{"formula": "(1 0 3) PbY2O2 surface", "sg": "#139", "xc": "r²SCAN", "remark": "on (103), next to Pb and Y", "barrier to splitting gaseous H2 in r2SCAN [eV]": 0.44, "barrier to splitting adsorbed H2 in r2SCAN [eV]": 0.60, "transition-state energy for splitting H2 in r2SCAN [eV]": 0.44, "energy of H2's fragments side by side in r2SCAN [eV]": -0.15}
{"formula": "(-1 3 1) LiCr4N5 surface", "sg": "#2", "case": "slab: large", "xc": "RPBE", "adsorption energy of H by RPBE [eV]": -0.54, "adsorption energy of Cl by RPBE [eV]": -0.49, "adsorption energy of H less that of Cl by RPBE [eV]": -0.04}
{"formula": "Ni17CuSn4TeSe3", "sg": "#99", "xc": "r²SCAN", "density [g/cm³]": 8.81, "energy above competing phases [meV/atom]": 33, "cohesive energy [eV/atom]": 4.24, "states at Fermi level [per eV per atom]": 0.45}
{"formula": "SrCaAgIO6", "sg": "#7", "xc": "HSE", "net magnetic moment [μB/atom]": 0.00}